{"formula": "orthorhombic Bi2Se3", "case": "-1.5% biaxial strain in the (001) plane", "xc": "DFT (PBEsol)", "calculated lowest direct bandgap [eV]": 0.913, "experiment": "unstrained Bi2Se3 (tetradymite type, R-3m): band gap 0.28 eV"}